Computed values

crystal; symmetry; system; theory; remark; calculated band gap E_g [eV]; experimental value
rhombohedral Sc2GeCl2; R-3m, no. 166; -; HSE06+D3(BJ); doubtful; 0.2; -
tetragonal Ba2ScBiN6; P4/mmm, no. 123; under uniaxial strain of +2.4% in the [110] direction, other dimensions fixed; r²SCAN; -; 0.0; -
rhombohedral Ta2CoNiSi2; R-3m, no. 166; -; GGA-PBEsol; -; 0.0; -
monoclinic YV2O6; C2/m, no. 12; -; r²SCAN; -; 0.0; -
tetragonal BaSr2AlO4F; I4/mcm, no. 140; -; r²SCAN; -; 5.2; -
orthorhombic AlGaS2Te; Pmm2, no. 25; -; rev-vdW-DF2; -; 2.2; -
HfTiNi2Si2; Amm2; -; DFT-LDA; -; 0.0; -
monoclinic SbO2IF8; P2_1/c, no. 14; external pressure of 2 GPa; HSE06+D3(BJ); -; 5.0; -
triclinic C17H10FN3O2; P-1, no. 2; external pressure of 1.5 GPa; HSE06+D3(BJ); -; 3.1; -
gallium antimonide; -; -; DFT-LDA; doubtful: the gap is so narrow that the bands may be crossed or inverted; 0.0; band gap = 0.72 eV (sphalerite)
MgZr2Mo; P4/mmm; +1.5% uniaxial strain along [001]; r²SCAN; -; 0.0; -
hexagonal strontium nickelate; P6_3/mmc, no. 194; uniaxial strain ε = +3% along [1-100]; HSE; -; 3.1; -